According to a hydrogen-like model (on r2SCAN's band mass), the Mg interstitial in Sc<sub>2</sub>YN<sub>3</sub> (P-3m1) (remark: a hydrogen-like estimate) has a donor transition level below the conduction band minimum of 0.00 eV and a distance of the deepest charge transition level from the closer band edge of 0.00 eV. According to r2SCAN meta-GGA, Sc<sub>5</sub>BSe<sub>4</sub> (C2/m) has an enthalpy of formation of -1.6 eV/atom. At the r2SCAN meta-GGA level, the (001) surface plane of Nb<sub>10</sub>Ba<sub>9</sub>O<sub>30</sub> (P-1) shows a surface energy per unit area of 1.1 J m-2. According to DFT (PBEsol), CrTiC<sub>2</sub> (P6<sub>3</sub>/mmc) has a calculated band gap E<sub>g</sub> of 0.0 eV. At the r2SCAN meta-GGA level, the (103) surface plane of CoMg<sub>3</sub>Sc<sub>2</sub> (P4/mmm) shows a surface energy per unit area of 1.1 J m-2. At the an optimally tuned hybrid (PBE-based, with a spin-orbit correction) level, Mg2CdZn2Se5 (I-4m2) shows a min. direct gap minus E<sub>g</sub> (optimally tuned hybrid DFT) of 0.00 eV. According to r2SCAN meta-GGA, V<sub>24</sub>Sr<sub>11</sub>RaO<sub>72</sub> (Pm) has a magnetization M of 0.0 μB/atom. At the r2SCAN+rVV10 level, In<sub>2</sub>Mg<sub>2</sub>Sr (I4/mmm) shows a magnetization M of 0.0 μB/atom.